Calculated properties

Crystal, Space group, Case, Theory, Electron effective mass m* [m₀]
O6 Sr3 W1, "C2/m, No. 12", biaxially strained by +2% in the (010) plane, MS2, 0.96